Within LDA, HfO2:Ca (Pca2₁, 6.25% cation-site substitution, 3.12% of O sites vacant for charge balance) (on a (001) polar-phase template at +2% epitaxial strain, in its own energetically favored orientation, one Hf30Ca2O62 quasirandom configuration) (remark: not checked against measurements) is found to have an energy relative to the polar Pca21 film of -18.2 meV per formula unit.

Within PBEsol, Hf0.5Zr0.5O2:Sr (3.12 cat%) in the monoclinic P21/c phase with compensating V_O on 1.56% of sites (on a (001) polar-phase template at -1% epitaxial strain, in its own energetically favored orientation, one Zr16Hf15SrO63 quasirandom configuration) (remark: not checked against measurements) is found to have an energy relative to the polar Pca21 film of -32.3 meV per formula unit.

Within r2SCAN+rVV10, monoclinic (P21/c) HfO2 with Gd on 12.5% of the cation sites and compensating vacancies on 3.12% of the O sites (clamped to the polar phase's (001) plane at -2% biaxial strain, in its own lowest orientation, one quasi-random Hf28Gd4O62 cell) (remark: not checked against measurements) is found to have an energy relative to the polar Pca21 film of -2.4 meV per formula unit.

Within r2SCAN+rVV10, calcium-doped tetragonal ZrO2 (space group P42/nmc) with Ca on 6.25% of its cation sites and compensating vacancies on 3.12% of its O sites (on a (111) polar-phase template at 0% epitaxial strain, in its own energetically favored orientation, one Zr30Ca2O62 quasirandom configuration) (remark: this method missed its lab check; the polar phase is strongly distorted) is found to have an energy relative to the polar Pca21 film of -17.1 meV per formula unit.

Hf0.5Zr0.5O2:Er (6.25 cat%) in the monoclinic P21/c phase with compensating V_O on 1.56% of sites (on a (001) polar-phase template at +2% epitaxial strain, in its own energetically favored orientation, one Hf15Zr15Er2O63 quasirandom configuration) was studied in HSE06 on r2SCAN+rVV10 geometries (remark: not checked against measurements), where its energy relative to the polar Pca21 film equals -88.6 meV per formula unit.

Within r2SCAN+rVV10, HfO2:Gd (Pca2₁, 6.25% cation-site substitution, 1.56% of O sites vacant for charge balance) (on a (111) polar-phase template at -2% epitaxial strain, in its own energetically favored orientation, one Hf30Gd2O63 quasirandom configuration) (remark: not checked against measurements) is found to have an energy relative to the polar Pca21 film of -0.5 meV per formula unit.

Within HSE06 on r2SCAN+rVV10 geometries, (La, Ta) co-doped monoclinic HfO2 (P21/c) with 6.25% La and 6.25% Ta on the cation sites (on a (001) polar-phase template at -2% epitaxial strain, in its own energetically favored orientation, one Hf28La2Ta2O64 quasirandom configuration) (remark: not checked against measurements) is found to have an energy relative to the polar Pca21 film of -36.9 meV per formula unit.

polar orthorhombic (Pca21) Hf0.5Zr0.5O2 with uncompensated vacancies on 1.56% of the O sites (clamped to the polar phase's (111) plane at +2% biaxial strain, in its own lowest orientation, one quasi-random Hf16Zr16O63 cell) was studied in HSE06 on r2SCAN+rVV10 geometries (remark: not checked against measurements), where its energy relative to the polar Pca21 film equals 0.0 meV per formula unit.

Within r2SCAN+rVV10, tin-doped HfO2 in the polar Pca2_1 phase, Sn on 6.25% of cation sites (on a (111) polar-phase template at -2% epitaxial strain, in its own energetically favored orientation, one Hf30Sn2O64 quasirandom configuration) (remark: not checked against measurements) is found to have an energy relative to the polar Pca21 film of -0.5 meV per formula unit.

beryllium-doped tetragonal Hf0.5Zr0.5O2 (space group P42/nmc) with Be on 3.12% of its cation sites and compensating vacancies on 1.56% of its O sites (on a (001) polar-phase template at -2% epitaxial strain, in its own energetically favored orientation, one Zr16Hf15BeO63 quasirandom configuration) was studied in HSE06 on r2SCAN+rVV10 geometries (remark: the same calculation in r2SCAN+rVV10 missed its lab check), where its energy relative to the polar Pca21 film equals 13.7 meV per formula unit.

monoclinic (P21/c) HfO2 with Y on 6.25% of the cation sites and Ta on 6.25% of the cation sites (clamped to the polar phase's (001) plane at -2% biaxial strain, in its own lowest orientation, one quasi-random Hf28Y2Ta2O64 cell) was studied in HSE06 on r2SCAN+rVV10 geometries (remark: not checked against measurements), where its energy relative to the polar Pca21 film equals -48.7 meV per formula unit.

Within PBEsol, ZrO2:Nd (6.25 cat%) in the monoclinic P21/c phase with compensating V_O on 1.56% of sites (on a (001) polar-phase template at +2% epitaxial strain, in its own energetically favored orientation, one Zr30Nd2O63 quasirandom configuration) (remark: not checked against measurements) is found to have an energy relative to the polar Pca21 film of -58.3 meV per formula unit.

Within HSE06 on r2SCAN+rVV10 geometries, titanium-doped o-HfO2 (Pbcn), dopant content 12.5% of cation sites (on a (111) polar-phase template at +2% epitaxial strain, in its own energetically favored orientation, one Hf28Ti4O64 quasirandom configuration) (remark: not checked against measurements) is found to have an energy relative to the polar Pca21 film of -22.4 meV per formula unit.

Within PBEsol, magnesium-doped Hf0.5Zr0.5O2, antipolar orthorhombic phase (Pbca), 3.12% of cation sites doped, 1.56% of oxygen sites vacant as compensation (on a (001) polar-phase template at +3% epitaxial strain, in its own energetically favored orientation, one Zr16Hf15MgO63 quasirandom configuration) (remark: not checked against measurements) is found to have an energy relative to the polar Pca21 film of -25.6 meV per formula unit.

Hf0.5Zr0.5O2:Gd (Pca2₁, 12.5% cation-site substitution, 3.12% of O sites vacant for charge balance) (on a (001) polar-phase template at 0% epitaxial strain, in its own energetically favored orientation, one Hf14Zr14Gd4O62 quasirandom configuration) was studied in LDA (remark: not checked against measurements), where its energy relative to the polar Pca21 film equals 0.0 meV per formula unit.

Hf0.5Zr0.5O2 in the monoclinic P21/c phase (on a (101) polar-phase template at +3% epitaxial strain, in its own energetically favored orientation, one Hf16Zr16O64 quasirandom configuration) was studied in HSE06 on r2SCAN+rVV10 geometries (remark: not checked against measurements), where its energy relative to the polar Pca21 film equals -50.6 meV per formula unit.